When the (0 1 0) facet of monoclinic ordered K₀.₅Na₀.₅TlO in Cm (5.3 Å thick film) is calculated with r²SCAN, the surface energy σ is 0.42 J/m2.
We ran MACE-MPA-0 (machine-learned potential) on the (1 0 0) facet of monoclinic Fe₂MnPt₈ in C2/m (13.3 Å thick film) and found that its surface energy σ is 2.14 J/m2.